DFT results

crystal	symmetry	functional	N_4d(EF) of Sr in states/(eV·Sr atom)	N_3d(EF) of Zn in states/(eV·Zn atom)	N_4s(EF) of Ge in states/(eV·Ge atom)	N_4p(EF) of Ge in states/(eV·Ge atom)
Sr3Zn2Ge2	C2/m	r2SCAN	0.47	0.006	0.033	0.41